DFT results

PBEsol on r2SCAN+rVV10 geometries gives Ruddlesden-Popper Sr4Ti3O10 with 2 Sr replaced by Pb per 2 formula units (most stable ordering found, fully relaxed to zero stress, space group P-1, a ≤ b in the undistorted Ruddlesden-Popper cell) (remark: not checked against measurements) a mean Born effective charge of Pb along a of 3.28 e, a mean Born effective charge of Pb along b of 3.21 e, a mean Born effective charge of Pb along c of 3.69 e, a mean Born effective charge of Sr along a of 2.53 e, a mean Born effective charge of Sr along b of 2.55 e and a mean Born effective charge of Sr along c of 2.61 e.